NiO (Fm-3m), temperature: 300 | Boltzmann equation in the hybrid HSE06 | HSE06 mean relative line width of the phonon modes at 300 K from the Peierls-Boltzmann equation 1.52 % | relative coherence contribution to the lattice thermal conductivity at 300 K (BTE, HSE06) 0.37 %
LuCuO2 (R-3m, #166) | DD-r2SCANH with spin-orbit coupling | Eg^dir − Eg (DD-r2SCANH) 0.13 eV